| crystal | symmetry | system | functional | remark | result |
|---|---|---|---|---|---|
| MoS2 | - | P_S in a sheet, on 1 of 24 sublattice sites | PBEsol | doubtful | net spin moment of the cell 1 μB |
| SnSe2O6 | P21/c | N_O (site 2 of 3), x_N = 4.17% | PBEsol | - | net spin moment of the cell 1.001 μB; largest spin moment on one atom 0.561 μB |
| InGa3Te2S2 | P3m1 | Sb substituting for Te (site 2 of 2), 1 in 8 | r2SCAN+rVV10 | doubtful: the moment doesn't fit the electron count, so bands are partly filled on this k-mesh | net spin moment of the cell 0.556 μB; largest spin moment on one atom 0.120 μB |
| Mg2SSe | P3m1 | P_Se (site 1 of 2), on 1 of 8 sublattice sites | PBE | doubtful: the moment doesn't fit the electron count, so bands are partly filled on this k-mesh | net spin moment of the cell 0.778 μB; largest spin moment on one atom 0.227 μB |
| Au2O3 | Fdd2 | N_O (2-fold site), x_N = 5.56% | PBE | - | net spin moment of the cell 1 μB; largest spin moment on one atom 0.581 μB |
| GeSiC2 | R3m | neutral Va_Ge, 28-site supercell | LDA | doubtful: the moment doesn't fit the electron count, so bands are partly filled on this k-mesh | net spin moment of the cell 1.734 μB; largest spin moment on one atom 0.440 μB |
| ScIn2AlO6 | R3 | neutral Va_Al, 40-site supercell | PBEsol | - | net spin moment of the cell 3 μB; largest spin moment on one atom 0.321 μB |
| zinc-blende InAs | F-43m | neutral As_i, 32-site supercell | optB88-vdW | doubtful: the moment doesn't fit the electron count, so bands are partly filled on this k-mesh | net spin moment of the cell 0.853 μB; largest spin moment on one atom 0.230 μB |
| gamma-Si3N4 | Fd-3m | Al_Si (6-fold site), on 1 of 12 sublattice sites | PBE+D3 | doubtful: the moment doesn't fit the electron count, so bands are partly filled on this k-mesh | net spin moment of the cell 0.536 μB; largest spin moment on one atom 0.092 μB |
| Al4Te2SeS | P3m1 | Ge substituting for Al (site 2 of 4), 1 in 16 | HSE06+D3(BJ) | doubtful | net spin moment of the cell 0.500 μB; largest spin moment on one atom 0.014 μB |
| SnSi7 | R3m | Co_Si (site 4 of 7), 3.57% Co-doped, under +1% (0001) epitaxial strain | PBE | doubtful | net spin moment of the cell 0.341 μB; largest spin moment on one atom 0.247 μB |
| YScIn2Al2N6 | P3m1 | neutral Va_Al (site 2 of 2), 36-site supercell | PBEsol | doubtful | net spin moment of the cell 0.386 μB; largest spin moment on one atom 0.066 μB |
| monoclinic Y2O3 | C2/m | neutral Y vacancy (site 2 of 3), 30-atom cell | r2SCAN | - | net spin moment of the cell 3 μB; largest spin moment on one atom 0.732 μB |
| 4H-SiC | - | neutral C_i, 72-site supercell | r2SCAN+rVV10 | - | net spin moment of the cell 2 μB; largest spin moment on one atom 0.240 μB |
| Mg3Sb2 | C2/m | neutral Va_Mg (6-fold site), (10-10)-oriented, in-plane biaxial strain of -2%, supercell size 30 atoms | r2SCAN+D3(BJ) | doubtful | net spin moment of the cell 0.451 μB; largest spin moment on one atom 0.039 μB |
| AgCoO2 | R-3m | neutral Va_Ag, 28-site supercell | PBEsol | - | net spin moment of the cell 1.001 μB; largest spin moment on one atom 0.128 μB |
| C15 TaCo2 | Fd-3m | Mo substituting for Ta, 25% Mo | RPBE | doubtful | net spin moment of the cell 3.037 μB |
| YGe2SbTe5 | P3m1 | neutral Te_Sb, 36-site supercell | LDA | doubtful: the moment doesn't fit the electron count, so bands are partly filled on this k-mesh | net spin moment of the cell 0.554 μB; largest spin moment on one atom 0.198 μB |
| Al3P2As | I-4m2 | Ti substituting for Al (next to 4 P), 1 in 15 | AM05 | - | net spin moment of the cell 1 μB; largest spin moment on one atom 0.764 μB |
| fluorite SrF2 | - | neutral Va_Sr, 24-site supercell | PBEsol | - | net spin moment of the cell 2 μB; largest spin moment on one atom 0.143 μB |
| zinc-blende CdSe | F-43m | In_Cd, on 1 of 16 sublattice sites | PBEsol | doubtful | net spin moment of the cell 0.500 μB; largest spin moment on one atom 0.063 μB |
| CdZnSn2O6 | R3 | neutral Va_Cd, 40-site supercell | PBE | - | net spin moment of the cell 2 μB; largest spin moment on one atom 0.206 μB |
| Na6S2O8FCl | Fm-3m | Ca substituting for Na, 1 in 12 | PBE | doubtful | net spin moment of the cell 0.192 μB; largest spin moment on one atom 0.042 μB |
| InGaN2 | Pmc21 | neutral Va_Ga, 32-site supercell | PBE | - | net spin moment of the cell 3 μB; largest spin moment on one atom 0.485 μB |